## the reaction SiCl2F2* → SiCl2F* + F* on Ni-terminated δ-Ni2Si(100) (axes b < a < c)
harmonic transition-state theory on r2SCAN+rVV10//rev-vdW-DF2 results
remark: the same calculation in rev-vdW-DF2 missed its lab check on barriers; the path may rise further; only an estimate, as no saddle converged; further bonds break past the saddle
log10 of the forward rate constant in s⁻¹ at 200 °C: 11.4
log10 of the forward rate constant in s⁻¹ at 300 °C: 11.5
log10 of the forward rate constant in s⁻¹ at 400 °C: 11.5
log10 of the reverse rate constant in s⁻¹ at 300 °C, per site at unit coverages: 10.4
log10 of the fraction of gas-phase collisions with the surface that lead to reaction at 300 °C: 0.0

## rutile TiO$_2$ (P4$_2$/mnm), interstitial B
r²SCAN results
d$_{NN}$(B–O) at q = +3: 1.49 Å
d$_{NN}$(B–O) at q = +2: 1.48 Å

## CH$_2$CHC(O)CHCCC* → CH$_2$CC(O)CHCCC* + H* on Ir(211)
optB88-vdW//rev-vdW-DF2 results
remark: not checked against measurements
reaction energy at infinite separation of the adsorbed species: 0.10 eV

## pristine molybdenum (110) substrate, C atom (bonded to H, C and S, and to 2 Mo of the surface) of intact adsorbed thiophene, θ = 0.89 nm⁻²
RPBE ΔSCF on r2SCAN+rVV10 geometries results
remark: its lab check passed, but had no case like this; at best metastable, as a reacted form is lower
binding energy of the C 1s photoemission line (zero at the Fermi level, calibrated using one measured line): 284.87 eV

## an O vacancy near the interface of amorphous Al2O3 on amorphous InGaZn4O7, 5.1 Å into the amorphous Al2O3 from interface 2, at a site bonded to 3 Al, Fermi level at the VBM of amorphous InGaZn4O7, against O2 molecules
HSE06 results
remark: one site in one model; a lower structure may be missing; not checked against measurements
formation energy (q = +2): -2.07 eV

## Hf$_{0.5}$Zr$_{0.5}$O$_2$:Mg (Pca2₁, 6.25% cation-site substitution, 3.12% of O sites vacant for charge balance), (111) film, in-plane biaxial strain 0%, a single quasi-random Hf$_{15}$Zr$_{15}$Mg$_2$O$_{62}$ configuration
r2SCAN+rVV10 results
ECN(Mg): 5.1
mean bond length at Mg sites: 2.078 Å
ECN(Hf): 6.6
mean bond length at Hf sites: 2.123 Å
ECN(Zr): 6.6
mean bond length at Zr sites: 2.141 Å

## a-InGaZnO$_4$ model prepared by cooling at 270 K/ps, O atom (bonded to 3 In; 2.09 Å from the defect) at an O vacancy holding two H (charge +2; as one H on metal and a hydroxyl; the missing O was bonded to 1 In, 1 Ga and 2 Zn; nearest metals Ga at 1.8 Å, Zn at 2.1 Å, In at 2.3 Å, Zn at 2.5 Å and Zn at 3.3 Å)
r²SCAN results
remark: such values missed their lab check; a learned potential made the glass
¹⁷O quadrupole coupling constant (C_Q): 4.40 MHz
asymmetry parameter η of the electric field gradient tensor: 0.38

## otherwise H-covered Ge(001)-2×1, reaction Cl* + H* → HCl(g) (recombinative desorption) at the two atoms of one dimer (Ge-Cl and Si-H), 2.56 nm² cell
transition-state theory on HSE06-D3(BJ)//r2SCAN+rVV10 results
remark: r2SCAN+rVV10 missed its lab check on barriers; the products lie above the transition state; the saddle may be that of another motion
log10 of the rate constant in s⁻¹ at 300 °C: -5.3
log10 of the rate constant in s⁻¹ at 400 °C: -2.3
log10 of the rate constant in s⁻¹ at 500 °C: -0.1

## amorphous oxide with a metal composition of In:Ga:Zn = 1:1:4, O atom (neighbours Ga at 1.87 Å (which has 4 O), Zn at 1.97 Å (3 O), Zn at 2.02 Å (4 O), Zn at 2.10 Å (5 O); 2.85 Å from the defect) at an O vacancy (charge +1; the missing O was bonded to 1 In and 3 Zn; nearest metals Zn at 1.7 Å, Zn at 1.9 Å, In at 2.1 Å, Zn at 2.5 Å and Ga at 3.6 Å)
r²SCAN results
remark: a learned potential made the glass; it may ionize in a larger cell; this form is never the stable one in HSE06
s-orbital spin population in the atom's PAW sphere: 0.005 electrons
atomic p spin population (PAW sphere): 0.041 electrons

## the gas-phase dissociative ionization e⁻ + CrO2F → CrO2 + F⁺ + 2 e⁻
ωB97M-V//ωB97X-D3(BJ) results
remark: not checked against measurements; the double hybrid and the other functionals disagree
0 K thermochemical threshold energy: 22.21 eV

## bare wurtzite ZnO(10-10), ordered monolayer of the thiol C8H18S (R-SH → RS* + H*, R = octyl, H* on a surface anion), coverage 2.98 molecules nm⁻², 1 per surface cell
rev-vdW-DF2 results
remark: this kind of calculation missed its lab check; such tilts were far too large
tail-group tilt (from surface normal): 60 °

## 5-layer stack of WSe2 in AbA BcB CbC AcA CbC stacking, stacking notation starts at the bottom, capitals mark anions
r2SCAN+rVV10 results
remark: not checked against measurements
areal binding energy per interlayer interface: 22.04 meV/Å^2
electrostatic potential step Δφ across the slab (vacuum above minus below): -47.2 mV
vertical 2D polarization (up is positive): -0.418 pC/m

## SiBr$_4$ on Si(100)-(2×1) with each dimer atom capped by a single Cl, undissociated, 0.85 molecules/nm²
HSE06-D3//r2SCAN+rVV10 results
remark: not checked against measurements
energy of adsorption, negative when adsorption is favorable: -0.46 eV

## zircon-type HfSiO$_4$, interstitial Mg
r2SCAN with HSE06 band edges results
remark: a lower state may be missing; the carriers may be the host's own; a further charge may be stable
maximum stable charge state, q$_{max}$: 2 e
lowest stable net charge: 0.00 e

## GaN, defect pair of a N interstitial and substitutional Ge on the Ga site, charge 0, Cs symmetry, atom: the defect's N, with 1 N and 2 Ga as neighbours
r²SCAN results
ω$_E$ (stiffest axis, all other atoms clamped): 816 cm^-1
middle principal Einstein frequency of the atom with the rest of the lattice held fixed: 813 cm^-1
single-atom vibrational frequency in the softest direction with all other atoms frozen: 348 cm^-1

## N(CH3)3 adsorbed on Al-terminated θ-CuAl2(001)
r2SCAN+rVV10//rev-vdW-DF2 results
remark: the same calculation in rev-vdW-DF2 missed its lab check on binding energies
harmonic Gibbs free energy of adsorption at 10 Pa and 200 °C: 0.22 eV
harmonic Gibbs free energy of adsorption at 10 Pa and 300 °C: 0.47 eV
harmonic Gibbs free energy of adsorption at 10 Pa and 400 °C: 0.72 eV